r²SCAN gives a substitutional Se impurity at the Te site (SeTe) (8-fold site) in Ni6GeTe2 (space group I4mm) (1 in 8) a lattice constant a of 3.684 Å, a lattice constant c of 18.86 Å, a mean distance from the doped site to its 8 nearest neighbours of 2.502 Å and a change in volume per atom of -1.065 %.

r²SCAN+D3(BJ) predicts that TaW3S5Se3 (space group Pm) has a lattice constant a of 5.640 Å, a lattice constant b of 3.258 Å and a lattice constant c of 12.60 Å.

r²SCAN gives a substitutional Br impurity at the O site (BrO) in rutile-type RuO2 (1 in 16) a lattice constant a of 4.583 Å, a lattice constant c of 3.141 Å, a mean distance from the doped site to its 3 nearest neighbours of 2.295 Å and a change in volume per atom of 5.702 %.

r²SCAN predicts that LaSnBi2 (space group P4/mmm) has a lattice constant a of 5.045 Å and a lattice constant c of 4.759 Å.

r²SCAN predicts that Ge6SiC (space group R3m) has a lattice constant a of 3.821 Å, a lattice constant c of 37.41 Å, a density of 5.011 g/cm³, a mean distance to the nearest neighbour of 2.246 Å and a shortest distance between two atoms of 1.889 Å.

r²SCAN predicts that Zn substituting for Cd in Ca2CdBi2 (space group Cmc21) (1 in 6) has a lattice constant a of 4.710 Å, a lattice constant b of 17.70 Å, a lattice constant c of 7.503 Å, a mean distance from the doped site to its 4 nearest neighbours of 2.848 Å and a change in volume per atom of -0.796 %.

GGA-PBEsol gives Sb substituting for Mg in Mg2VO4 (space group Fd-3m) (1 in 8) a lattice constant a of 8.459 Å, a mean distance from the doped site to its 6 nearest neighbours of 2.217 Å and a change in volume per atom of 4.820 %.

GGA-PBEsol predicts that Ti4MnSe8 (space group I-4m2) has a lattice constant a of 7.329 Å and a lattice constant c of 10.37 Å.

r²SCAN gives a substitutional Mo impurity at the W site (MoW) in WPt3 (space group P6_3/mmc) (1 in 6) a lattice constant a of 5.527 Å, a lattice constant c of 4.618 Å, a mean distance from the doped site to its 12 nearest neighbours of 2.778 Å and a change in volume per atom of -0.039 %.

r²SCAN predicts that a substitutional Pb impurity at the Sn site (PbSn) (site 2 of 6) in Sn3GeSi2 (space group Cm) (1 in 18) has a lattice constant a of 14.11 Å, a lattice constant b of 4.288 Å, a lattice constant c of 12.14 Å, a mean distance from the doped site to its 4 nearest neighbours of 2.688 Å and a change in volume per atom of 0.489 %.

r²SCAN+D3(BJ) predicts that Ni2PTe2 (space group P63/mmc) has a lattice constant a of 3.588 Å and a lattice constant c of 17.31 Å.

r²SCAN gives ordered In0.125Ga0.375Al0.5P (space group P1) a lattice constant a of 3.903 Å, a lattice constant b of 8.726 Å and a lattice constant c of 10.33 Å.

r²SCAN predicts that a substitutional Cu impurity at the Ti site (CuTi) in TiO2-II (space group Pbcn) (6.25% Cu) has a lattice constant a of 4.539 Å, a lattice constant b of 5.503 Å, a lattice constant c of 4.888 Å, a mean distance from the doped site to its 6 nearest neighbours of 1.942 Å and a change in volume per atom of -0.451 %.

r²SCAN gives a substitutional Sn impurity at the Sb site (SnSb) (site 3 of 3) in Mo2Sb3 (space group C2/m) (1 in 18) a lattice constant a of 14.52 Å, a lattice constant b of 3.410 Å, a lattice constant c of 10.45 Å, a mean distance from the doped site to its 5 nearest neighbours of 2.821 Å and a change in volume per atom of -0.071 %.

r²SCAN gives a substitutional P impurity at the N site (PN) (next to 3 W and 3 Y) in YWN2 (space group Pnma) (1 in 16) a lattice constant a of 5.767 Å, a lattice constant b of 3.232 Å, a lattice constant c of 10.62 Å, a mean distance from the doped site to its 6 nearest neighbours of 2.439 Å and a change in volume per atom of 3.361 %.

r²SCAN predicts that Ag2In2GeO6 (space group C2/m) has a lattice constant a of 5.431 Å, a lattice constant b of 9.468 Å and a lattice constant c of 6.269 Å.

GGA-PBEsol gives a substitutional Sn impurity at the Ge site (SnGe) (site 4 of 4) in Gd2Ge2O7 (space group P1) (1 in 8) a lattice constant a of 6.740 Å, a lattice constant b of 6.834 Å, a lattice constant c of 6.886 Å, a mean distance from the doped site to its 4 nearest neighbours of 1.961 Å and a change in volume per atom of 1.291 %.

r²SCAN gives a substitutional K impurity at the Sr site (KSr) in SrCuZn3 (space group C2/c) (1 in 6) a lattice constant a of 6.274 Å, a lattice constant b of 10.06 Å, a lattice constant c of 6.176 Å, a mean distance from the doped site to its 17 nearest neighbours of 3.372 Å and a change in volume per atom of 0.402 %.

GGA-PBEsol predicts that SrCoZnP (space group P4/nmm) has a lattice constant a of 3.707 Å, a lattice constant c of 11.18 Å, a density of 5.252 g/cm³, a mean distance to the nearest neighbour of 2.517 Å and a shortest distance between two atoms of 2.201 Å.

r²SCAN predicts that B substituting for N in Zr3AlN (space group Cmcm) (1 in 6) has a lattice constant a of 3.390 Å, a lattice constant b of 11.56 Å, a lattice constant c of 9.064 Å, a mean distance from the doped site to its 6 nearest neighbours of 2.359 Å and a change in volume per atom of 1.543 %.

r²SCAN gives a substitutional Sr impurity at the Ba site (SrBa) in BaZn2GeSi (space group I4mm) (1 in 5) a lattice constant a of 4.489 Å, a lattice constant c of 10.29 Å, a mean distance from the doped site to its 18 nearest neighbours of 3.449 Å and a change in volume per atom of -1.241 %.

r²SCAN predicts that Sn substituting for Al (site 1 of 2) in InAl3P4 (space group P-4m2) (1 in 12) has a lattice constant a of 3.974 Å, a lattice constant c of 11.18 Å, a mean distance from the doped site to its 4 nearest neighbours of 2.568 Å and a change in volume per atom of 1.506 %.

r²SCAN predicts that a substitutional Sn impurity at the Ni site (SnNi) in Ni2SiO4 spinel (1 in 8) has a lattice constant a of 8.196 Å, a mean distance from the doped site to its 6 nearest neighbours of 2.301 Å and a change in volume per atom of 5.815 %.

HSE gives a substitutional Ir impurity at the As site (IrAs) in BaNi2As2O8 (space group R-3) (1 in 8) a lattice constant a of 4.968 Å, a lattice constant c of 24.17 Å, a mean distance from the doped site to its 4 nearest neighbours of 1.841 Å and a change in volume per atom of 0.753 %.

r²SCAN predicts that HfNbTi3C5 (space group I4mm) has a lattice constant a of 3.142 Å and a lattice constant c of 22.07 Å.

r²SCAN gives Hf5Ga2N3 (space group R-3m) a lattice constant a of 3.191 Å and a lattice constant c of 49.65 Å.

r²SCAN predicts that a substitutional As impurity at the P site (AsP) in ordered AlP0.4Sb0.6 (space group I-4m2) (1 in 10) has a lattice constant a of 4.170 Å, a lattice constant c of 29.55 Å, a mean distance from the doped site to its 4 nearest neighbours of 2.516 Å and a change in volume per atom of 0.431 %.

r²SCAN predicts that FeTi2O5 (space group P-1) has a lattice constant a of 5.101 Å, a lattice constant b of 5.639 Å and a lattice constant c of 7.087 Å.

r²SCAN predicts that a substitutional Nb impurity at the Ta site (NbTa) in Ta2Mo9 (space group P-1) (1 in 6) has a lattice constant a of 3.175 Å, a lattice constant b of 7.098 Å, a lattice constant c of 8.247 Å, a mean distance from the doped site to its 8 nearest neighbours of 2.775 Å and a change in volume per atom of 0.022 %.

r²SCAN gives In4N2PAs (space group P-42m) a lattice constant a of 5.510 Å and a lattice constant c of 5.480 Å.

GGA-PBEsol predicts that HfTi2NbN4 (space group P4mm) has a lattice constant a of 3.075 Å and a lattice constant c of 8.644 Å.

r²SCAN gives TiNb8 (space group I4/mmm) a lattice constant a of 9.890 Å and a lattice constant c of 3.297 Å.